DFT results

Within MACE-MPA-0 (machine-learned potential), Pd<sub>2</sub>ScTe<sub>3</sub> (space group P-3m1) is found to have a lowest optical phonon at the zone centre (negative if imaginary) of -49.76 cm⁻¹.
Within MACE-MPA-0 (machine-learned potential), La<sub>2</sub>CrIr<sub>3</sub>P<sub>4</sub> (space group P-4m2) is found to have a shear modulus (Hill average) of 58.81 GPa, a Young's modulus (Hill average) of 153.6 GPa, an elastic constant C11 of 218.6 GPa, an elastic constant C12 of 76.55 GPa, an elastic constant C13 of 96.25 GPa and an elastic constant C33 of 212.3 GPa.